Computed values

[PBE0] CuBSSe in Cc: computed min. direct gap = 3.062 eV
[evGW@r²SCAN] monoclinic Ba2SrCaS4 in P2/m: computed min. direct gap = 4.181 eV
[vdW-DF] chalcopyrite CuInS2 in I-42d, at 4.5 GPa: computed min. direct gap = 0.560 eV [experiment: CuInS2 (chalcopyrite, I-42d) at ambient pressure: band gap 1.53 eV]
[r²SCANh] cubic LiScAuGa in F-43m: computed min. direct gap = 1.670 eV
[rev-vdW-DF2] 1T-HfS2 in P-3m1, +3% uniaxial strain parallel to [1-100]: computed min. direct gap = 1.625 eV
[HSE06] rhombohedral CdSe in R3m, lattice parameters set to CdS values: computed min. direct gap = 1.829 eV [experiment: unstrained CdSe (hexagonal, P63mc): band gap 1.74 eV]
[r²SCAN+rVV10] monoclinic Sc2AlN3 in C2/m, shear strain of +1.5% between the [010] and [100] directions: computed min. direct gap = 1.692 eV
[PBEsol] tetragonal Al4As2PSb in I-4: computed min. direct gap = 1.010 eV
[HSE06] monoclinic BaCO3 in P21/m, at 8 GPa: computed min. direct gap = 6.752 eV
[HSE06+D3(BJ)] monoclinic BiSb3Se6 in Cm: computed min. direct gap = 0.389 eV, directionally averaged hole effective mass (harmonic mean) = 0.238 m0
[SCAN0] wurtzite CdS in P6_3mc, uniaxial ε_[1-100] = +1.5%, ε⊥ = 0: computed min. direct gap = 2.962 eV [experiment: unstrained CdS (wurtzite, P63mc): band gap 2.5 eV (bulk)]
[HISS] rhombohedral SrAg2PbCl6 in R-3, at p = 3 GPa: computed min. direct gap = 5.285 eV